DFT results

3R-MoSe$_{2}$, uniaxial strain ε = +0.5% along [1-100] / GFN1-xTB (tight binding) / cell volume per atom: 20.2 Å^3/atom
TiZnAl (P-6m2) / SevenNet-l3i5 (machine-learned potential) / cell volume per atom: 15.6 Å^3/atom